Calculated properties

We ran HSE06 hybrid DFT on Sc3RuCo2Sn3 [P-62m, hexagonal] and found that its density of states within about 0.2 eV of the Fermi level is 0.424 states/eV per atom and its spin polarisation near the Fermi level is -37.73 %. When a (100) thin film of BaIn3Bi (≈7 Å thick, In → Ga substitution at the outermost In sites) is calculated with DFT (PBEsol), the density of states within about 0.2 eV of the Fermi level is 0.502 states/eV per atom.